Simulation summary

| compound | symmetry | system | theory | remark | result |
|---|---|---|---|---|---|
| tetragonal SmMn2Ga2 | I4/mmm, tetragonal | - | PBEsol+SOC | not the ground state | magnetic moment per atom 2.11 μB/atom |
| ZrW4Se10 | P-3m1 | - | DFT-LDA | - | DOS within ~0.4 eV of E_F 0.458 states/eV per atom |
| titanite-type CaGe2O5 | C2/c | at 8 GPa | HSE06+BSE | - | reflectance at 589 nm 10.33 %; RI at 589 nm 1.947 |
| hexagonal Sc4InSnC2 | P-6m2, hexagonal | - | DFT-LDA | - | DOS within ~0.2 eV of E_F 0.452 states/eV per atom |